Sc4MgZn3 (P4/mmm, no. 123)
functional: r2SCAN
average QTAIM charge of Sc: 1.33 e
average QTAIM charge of Mg: -0.31 e
average QTAIM charge of Zn: -1.68 e

CuNiFeF6 (P42nm)
functional: r2SCAN+U
average QTAIM charge of Cu: 1.36 e
average QTAIM charge of Ni: 1.51 e
average QTAIM charge of Fe: 1.70 e
average QTAIM charge of F: -0.76 e

Hf3ZrZn8 (P3m1, no. 156)
functional: r2SCAN
ρλ product along the least favorable axis: 22.4 ×10⁻¹⁶ Ω m²
spin polarization of the current: -5 %

Ge3AsTe4 (Imm2)
functional: r2SCAN+rVV10
V/N: 26 A^3/atom

SrZnAl (P-6m2, no. 187)
functional: r2SCAN
unscreened Drude plasma frequency ħω_p: 4.75 eV
minimum unscreened ħω_p over polarizations: 3.96 eV
lowest plasmon frequency: 11.27 eV
plasmonic FOM (−Re ε/Im ε) at 633 nm: 1.3
solar absorptance of an opaque sample: 37 %
luminous transmittance of a 10 nm thick film: 57 %

MgTi2O2(PO4)2 (Fdd2, no. 43)
functional: r2SCAN
average Bader volume of Mg: 5.2 Å3
average Bader volume of Ti: 7.7 Å3
average Bader volume of P: 2.8 Å3
average Bader volume of O: 15.1 Å3

ZrCoCuIn (F-43m)
functional: r2SCAN
unscreened Drude plasma frequency ħω_p: 2.28 eV
lowest plasmon frequency: 14.13 eV
solar absorptance of an opaque sample: 48 %
luminous transmittance of a 10 nm thick film: 29 %
⟨ε_2^inter⟩ (800–2500 nm): 37

CdZnTeSe (P3m1)
functional: r2SCAN+rVV10
V/N: 28 A^3/atom